Computed values

HSE06 on r2SCAN geometries run on amorphous InGaZnO4 (cooled at 3 K/ps), In atom (bonded to 6 O; 3.88 Å from the defect) at an O vacancy (charge 0; the missing O was bonded to 1 In, 1 Ga and 1 Zn; nearest metals Ga at 1.5 Å, Zn at 1.8 Å, In at 1.8 Å, In at 3.4 Å and Zn at 3.4 Å) (remark: such values missed their lab check, which had only other elements; a learned potential made the glass) finished: ¹¹⁵In NQCC (C_Q) = 213 MHz